Simulation summary

KZnErH6 (P3m1) was studied in r2SCAN meta-GGA (remark: not the ground state), where its E_f equals -0.27 eV per atom.
MoReS₂Te₂ (P3m1, no. 156) (+2% biaxial (0001) strain at constant perpendicular cell length) was studied in r2SCAN meta-GGA, where its density of states N(E) averaged over approximately EF ± 0.2 eV equals 0.482 states/eV per atom.
GaAl4N5 (R3m) was studied in PET-OMat-S (machine-learned potential), where its V/N equals 10.9 Å3/atom.
Within DFT (PBE), Ga₄InAsSb₄ (R3m, no. 160) (biaxially strained by +0.5% in the (112̄0) plane) is found to have a density of states N(E) averaged over approximately EF ± 0.2 eV of 0.051 states/eV per atom, a strain-induced change in total energy of 0.367 meV per atom and an avg. in-plane stress (+ = tension) of 0.465 GPa.